* MgBaH4 (space group Cmcm): DFT-r2SCAN formation enthalpy -0.5 eV atom⁻¹
* Na4VO4Cl (space group I-4): DFT-PBE formation enthalpy -2.1 eV atom⁻¹
* TbNi2Sb2 (space group I4/mmm): DFT-r2SCAN formation enthalpy -0.6 eV atom⁻¹
* W3Ta2N4 (space group P63/mmc): DFT-r2SCAN formation enthalpy -0.7 eV atom⁻¹
* Ir2Sc3 (space group R-3): DFT-r2SCAN formation enthalpy -0.9 eV atom⁻¹
* FeTl3O6 (space group Ia-3): DFT-r2SCAN formation enthalpy -0.9 eV atom⁻¹
* Fe2SrNaO6 (space group R3): DFT-r2SCAN formation enthalpy -1.8 eV atom⁻¹
* Ni2CeSb2 (space group I4/mmm): DFT-r2SCAN formation enthalpy -0.6 eV atom⁻¹